transition-state theory on rev-vdW-DF2//r²SCAN+rVV10 (no better than guessing on published processes) predicts that the initial uptake of bis(ethylcyclopentadienyl)ruthenium after the inhibitor chlorotrimethylsilane (100 Pa; a layer with a one-molecule gap in each cell wherever it stays) on uncovered Ru(0001) vs. NH2/NH-terminated amorphous Si3N4 (4.3 and 4.3 per nm² respectively) (precursor pressure at the surface 10 Pa) (remark: this method missed its lab check on sticking probabilities; first steps on ideal surfaces, not a film's selectivity; one patch of a glass that a learned potential made; the slab has a lower form; this approach missed its lab check on selectivity; uptake on Ru(0001) may be too high; uptake on Si3N4 is rough) has a log10 of the uptake rate on Ru(0001) over that on Si3N4 (150 °C) of 24.3, a log10 of the uptake rate on Ru(0001) over that on Si3N4 (250 °C) of 20.7 and a log10 of the uptake rate on Ru(0001) over that on Si3N4 (350 °C) of 18.2.